CCSD(T)//ωB97X-D3(BJ) gives electron-impact cracking of ZrCl(OH)₂ gas to ZrCl(OH)⁺ + OH + 2e⁻ (remark: not checked against measurements) a thermochemical threshold at 0 K of 12.49 eV.
PBE0-D3(BJ)//ωB97X-D3(BJ) gives the gas-phase ion-pair formation e⁻ + dmbd → CH3CCH2⁺ + CH3CCH2⁻ + e⁻ (parent molecule: 2,3-dimethyl-1,3-butadiene) (remark: not checked against measurements) a thermochemical threshold at 0 K of 11.53 eV.
ωB97M-V//ωB97X-D3(BJ) predicts that the reaction CH₃CHFCH₃(g) + e⁻ → CH₃CHFCH₂⁻(g, weakly bound fragment complex) + H(g) (parent molecule: 2-fluoropropane) (remark: not checked against measurements) has a thermochemical threshold at 0 K of 2.60 eV.
ωB97M-V//ωB97X-D3(BJ) predicts that the gas-phase dissociative ionization e⁻ + AsO2Cl → AsOCl⁺ + O + 2 e⁻ (remark: not checked against measurements; unsure, as CCSD(T) disagrees) has a thermochemical threshold at 0 K of 13.32 eV.